DFT results

Calculations on orthorhombic Ta3VCo2 in Fmm2 with r²SCAN yield a density of 13.46 g/cm^3, a mean nearest-neighbor separation of 2.520 angstrom, an a-axis length of 4.904 angstrom, a unit-cell parameter b of 8.469 angstrom, a unit-cell edge length c of 8.456 angstrom and an avg. distance from Ta to its 15 NNs of 2.927 angstrom.